Formula & Symmetry & System & observed & Method & Remark & Result \\
\hline
orthorhombic La$_{3}$TaO$_{7}$ & C222$_{1}$, no. 20 & - & La3TaO7 (orthorhombic weberite, Cmcm): band gap = 4.6 eV & DFT-r2SCAN & - & calculated lowest direct band-gap energy E$_{dir}$ 4.337 eV \\
GaAl2BAs4 & R3m & - & - & DFT-PBEsol & - & lowest zone-centre optic mode frequency (negative when imaginary) 55.61 cm-1 \\
tetragonal MgBeGe$_{2}$P$_{4}$ & I$\bar{4}$, no. 82 & -1.2% biaxial strain in the (001) plane & - & DFT (LDA) & - & E(ε) − E(0) 2.173 meV per atom; average of the two in-plane principal stresses (tension taken as positive) -1.516 GPa \\
monoclinic ordered MoS$_{0.5}$SeTe$_{0.5}$ & Pm, no. 6 & -1% biaxial strain in the (001) plane & - & r2SCAN+D3(BJ) & without LO-TO splitting & highest optical phonon frequency at Γ 407 cm-1 \\
tetragonal FePdPt$_{2}$ & P4/mmm, no. 123 & -0.75% uniaxial strain along [110] & - & DFT-r2SCAN & without LO-TO splitting & highest optical phonon frequency at Γ 215 cm-1 \\
orthorhombic ZnSbInS$_{4}$ & Imma, no. 74 & - & - & DFT-r2SCAN & without LO-TO splitting & highest optical phonon frequency at Γ 339 cm-1 \\
orthorhombic LaSe$_{2}$ & Immm, no. 71 & +0.75% biaxial strain in the (010) plane & - & DFT-r2SCAN & without LO-TO splitting & highest optical phonon frequency at Γ 288 cm-1 \\
Ta2Si & I4/mcm & -1.2% uniaxial strain along [100] & - & OFR2 & - & V/N 15.8 A^3/atom \\